First-principles data

At the ωB97X-D3(BJ) level, the activated complex in the gas-phase protolytic reaction between Hf(OH)3Cl and H2O that yields Hf(OH)4 and HCl (singlet path) shows a bond-forming H···Cl distance of 1.39 angstrom and a H–Cl Mayer bond order (forming bond) of 0.73.

At the ωB97X-D3(BJ) level, the TS of the protolysis IrCl3(g) + (CH3)3CNH2(g) → Ir((CH3)3CNH)Cl2(g) + HCl(g) (triplet path) shows a bond-forming H···Cl distance of 1.33 angstrom and a H–Cl Mayer bond order (forming bond) of 0.84.

At the ωB97X-D3(BJ) level, the prereaction complex for gas-phase formation of W(OH)2Cl4 and HCl from W(OH)Cl5 and H2O by protonolysis (singlet) shows a distance between the H and Cl atoms that become bonded in the reaction of 2.44 angstrom and a bond order (Mayer) of the H–Cl bond formed on going from reactants to products of 0.06.

According to ωB97X-D3(BJ), the prereaction complex for gas-phase formation of Rh(CH3S)(CO)2 and HCl from RhCl(CO)2 and CH3SH by protonolysis (singlet) has a distance between the H and Cl atoms that become bonded in the reaction of 2.74 angstrom and a bond order (Mayer) of the H–Cl bond formed on going from reactants to products of 0.00.

According to ωB97X-D3(BJ), the transition state of the gas-phase protolysis Ti(N(CH3)2)2Cl2 + HCOOH → Ti(N(CH3)2)2(HCOO)Cl + HCl (singlet path) has a bond-forming H···Cl distance of 1.39 angstrom and a H–Cl Mayer bond order (forming bond) of 0.74.

According to ωB97X-D3(BJ), the transition state of the gas-phase protolysis RuCl4 + (CH3)2NNH2 → Ru(CH3N(CH3)NH)Cl3 + HCl (singlet path) has a bond-forming H···Cl distance of 1.45 angstrom and a H–Cl Mayer bond order (forming bond) of 0.68.

According to ωB97X-D3(BJ), an intermediate local minimum on the potential energy surface of the gas-phase protolysis IrCl3 + N2H4 → Ir(NH2NH)Cl2 + HCl (triplet, whose only reacting bonds are the old H-N and the new Ir-N) has a distance between the H and Cl atoms that become bonded in the reaction of 1.93 angstrom and a bond order (Mayer) of the H–Cl bond formed on going from reactants to products of 0.30.

According to ωB97X-D3(BJ), the prereaction complex for gas-phase formation of In(OOH)Cl2 and HCl from InCl3 and H2O2 by protonolysis (singlet) has a distance between the H and Cl atoms that become bonded in the reaction of 2.28 angstrom and a bond order (Mayer) of the H–Cl bond formed on going from reactants to products of 0.09.

At the ωB97X-D3(BJ) level, the reactant complex of the gas-phase protolysis SnCl2 + CH3CH(CH3)OH → Sn(CH3CH(CH3)O)Cl + HCl (singlet) shows a distance between the H and Cl atoms that become bonded in the reaction of 2.51 angstrom and a bond order (Mayer) of the H–Cl bond formed on going from reactants to products of 0.05.

At the ωB97X-D3(BJ) level, the Ti(CH3)Cl3···CH3CH(CH3)OH reactant complex on the gas-phase protonolysis pathway to Ti(CH3CH(CH3)O)(CH3)Cl2 + HCl (singlet) shows a distance between the H and Cl atoms that become bonded in the reaction of 2.49 angstrom and a bond order (Mayer) of the H–Cl bond formed on going from reactants to products of 0.04.